Calculations on one impact of a neutral 5 eV H atom on amorphous SiO2 with 4.1 Si-CH3 per nm² (normal incidence (θ = 0°), target point 0.1 Å from the highest Si atom, passing 1.28 Å from H 1.7 Å above the top and 1.40 Å from C 0.8 Å above the top, slab held at 0 K, depth below the uppermost host atom (negative values above it)) with r²SCAN molecular dynamics (remark: one trajectory, not a mean; a learned potential made the glass) yield a distance from the impinging particle to its closest neighbor after 0.3 fs of simulation time of 2.84 angstrom, a distance from the impinging particle to its closest neighbor after 2.3 fs of simulation time of 2.30 angstrom, a distance from the impinging particle to its closest neighbor after 4.4 fs of simulation time of 1.81 angstrom, a distance from the impinging particle to its closest neighbor after 6.4 fs of simulation time of 1.45 angstrom, a distance from the impinging particle to its closest neighbor after 8.5 fs of simulation time of 1.34 angstrom and a distance from the impinging particle to its closest neighbor after 10.7 fs of simulation time of 1.58 angstrom.

With r²SCAN molecular dynamics, we obtain for one impact of a neutral 50 eV Ar atom on initially clean buckled-dimer Si(100)-p(2×2) with 10.2 Cl atoms added per nm² (incident normally, aim point 0.1 Å from the uppermost atom, Cl, path passing Cl 1.0 Å above the top at 0.10 Å and Si at the top at 1.68 Å, slab at 0 K, depth is distance below the host's highest atom, negative above it) (remark: one trajectory, not a mean) a distance from the impinging particle to its closest neighbor after 0.8 fs of simulation time of 3.67 angstrom, a distance from the impinging particle to its closest neighbor after 5 fs of simulation time of 3.02 angstrom, a distance from the impinging particle to its closest neighbor after 9.2 fs of simulation time of 2.38 angstrom, a distance from the impinging particle to its closest neighbor after 13.6 fs of simulation time of 1.76 angstrom, a distance from the impinging particle to its closest neighbor after 18.9 fs of simulation time of 1.38 angstrom and a distance from the impinging particle to its closest neighbor after 20.3 fs of simulation time of 1.42 angstrom.

With r²SCAN molecular dynamics, we obtain for one impact of a neutral 50 eV Ar atom on bare monoclinic HfO2(-111) (incident at 30° from the normal, on a line that passes 0.55 Å from Hf 1.2 Å below the top and 1.68 Å from O 0.6 Å below the top, slab at 0 K, depths below the host's highest atom, negative above it) (remark: one trajectory, not a mean) a distance from the impinging particle to its closest neighbor after 0.8 fs of simulation time of 3.42 angstrom, a distance from the impinging particle to its closest neighbor after 5 fs of simulation time of 3.12 angstrom, a distance from the impinging particle to its closest neighbor after 9.2 fs of simulation time of 2.93 angstrom, a distance from the impinging particle to its closest neighbor after 13.4 fs of simulation time of 2.46 angstrom, a distance from the impinging particle to its closest neighbor after 17.7 fs of simulation time of 1.84 angstrom and a distance from the impinging particle to its closest neighbor after 22.9 fs of simulation time of 1.41 angstrom.